First-principles data

According to r2SCAN, a (010) slab of orthorhombic Y₂ScAu (space group Imm2, no. 44) (t_film = 7.6 Å) has a surface energy of 1.0 J/m².
At the MS-B86bl level, a (100) slab of orthorhombic PbO₂ (space group Pnma, no. 62) (t_film = 12.2 Å) (remark: doubtful: it includes the strain energy of another functional's geometry) shows a surface energy of 0.4 J/m².
At the LDA level, a (110) slab of tetragonal GaAlSb₂ (space group I4̄2d, no. 122) (t_film = 4.3 Å) (remark: doubtful: it includes the strain energy of another functional's geometry) shows a surface energy of 0.6 J/m².
According to HSE12, a (110) slab of tetragonal Sr₂Ca (space group I4/mmm, no. 139) (t_film = 5.8 Å) (remark: doubtful: it includes the strain energy of another functional's geometry) has a surface energy of 0.4 J/m².
At the SevenNet-l3i5 (machine-learned potential) level, a (110) slab of cubic HfFeRhAl (space group F4̄3m, no. 216) (t_film = 4.3 Å) shows a surface energy of 1.9 J/m².
According to LDA, the (100) surface of Ti2C (space group Pnma) (14.9 Å film) (remark: doubtful: it includes the strain energy of another functional's geometry) has a surface energy of 3.1 J/m².
According to HSE06, a (010) slab of monoclinic HfNbCoSi₂ (space group C2/m, no. 12) (t_film = 3.8 Å) (remark: doubtful: it includes the strain energy of another functional's geometry) has a surface energy of 2.6 J/m².
According to r2SCAN, a (112̄0) slab of rhombohedral ZrHgS₂ (space group R3̄m, no. 166) (t_film = 7.2 Å) has a surface energy of 0.6 J/m².